r²SCAN shifted to the HSE06 gap run on CsFeHfS3 (space group P-1) finished: refractive index at 589 nm for light polarized at 27° to b = 2.40, n at 589 nm along the indicatrix axis 59° from the crystallographic c axis = 2.89, index of refraction at 29° to the a-axis for a wavelength of 589 nm = 3.28
r²SCAN run on Li2TlAgCl6 (space group R3) finished: energy offset between the first and second valence bands = 0.00 eV